DFT results

Crystal  Method  Remark  Result
hexagonal WB₂(0001)/monoclinic MoO₂(010) stack  r²SCAN+rVV10  -  ideal work of separation 3.43 J/m²; minimum atom–atom distance between film and substrate 1.96 angstrom; contact potential difference Φ(WB₂) − Φ(MoO₂) -1.23 eV
I4/mmm TiH2(101) on Pnma Ir2Si(001)  r²SCAN+rVV10  -  ideal work of separation 3.14 J/m²; minimum atom–atom distance between film and substrate 1.72 angstrom; contact potential difference Φ(TiH₂) − Φ(Ir₂Si) -0.96 eV
monoclinic As₂Te₃(001) deposited on triclinic In₄Sn₃O₁₂(001)  r²SCAN+rVV10 with HSE06 band edges  -  band offset VBM(As₂Te₃) − VBM(In₄Sn₃O₁₂) 2.97 eV; band offset CBM(As₂Te₃) − CBM(In₄Sn₃O₁₂) 0.85 eV
6H-SiC(000-1) with a Pd₃B overlayer  r²SCAN with HSE06 band edges  this method failed its lab check  E_c − E_F at the interface 1.27 eV; E_F − E_v at the interface 1.64 eV